wurtzite Ga0.67Sc0.33N(0001) film sandwiched between Ni-terminated NiAl(001) electrodes under short-circuit conditions, 8 cation planes thick, ordered alloy with zigzag chains of the rarer cation, CsCl-type NiAl strained to fit the film, abrupt single-domain model, at the interface that the polarization points toward by r2SCAN+rVV10 (remark: not checked against measurements) -> interlayer spacing between the last cation layer of the film and the first electrode layer 1.93 Å, Δz_buckling (first electrode layer) 0.31 Å, total Bader charge in the interface-side half of the electrode slab -2.16 e/nm², average atoms-in-molecules (AIM) charge q(N) of the film's outermost nitrogen -1.64 e, maximum protrusion of film nitrogen beyond the film's outermost cations -0.39 Å
NTa [P-6m2, no. 187], Sb impurity, rich limits set by the pure elements or spontaneous vacancies, ignoring other compounds by RPBE on r2SCAN geometries (remark: not checked against measurements) -> activation energy for interstitial diffusion at equilibrium under Ta-rich conditions, referenced to the most stable site 12.83 eV, activation energy for interstitial diffusion at equilibrium under N-rich conditions, referenced to the most stable site 14.72 eV
AlBrCl2* dissociation to AlCl2* + Br* on the (110) face of Al-terminated D0₂₃ (ZrAl3-type) ZrAl3 by harmonic transition-state theory on optB88-vdW//rev-vdW-DF2 (remark: the same calculation in rev-vdW-DF2 missed its lab check on barriers) -> log10 of the forward rate coefficient in s⁻¹ at 200 °C 11.8, log10 of the forward rate coefficient in s⁻¹ at 300 °C 12.0, log10 of the forward rate coefficient in s⁻¹ at 400 °C 12.1, log10 k_b (s⁻¹ per site, unit coverages) at 300 °C 10.9, log10 of the reactive uptake coefficient per gas-surface collision at T = 300 °C 0.0
W(110) (clean surface), Cl atom (in ClOW; bonded to W, and to W of the surface) of reacted WOCl4 (split into ClOW (on W) and 3 × Cl (on W)), coverage 0.88 per nm² by PBEsol ΔSCF on r2SCAN+rVV10 geometries (remark: its lab check passed, but had no case like this; other products may be lower) -> Cl 2p3/2 binding energy (referenced to the Fermi level, calibrated to one measured line) 199.06 eV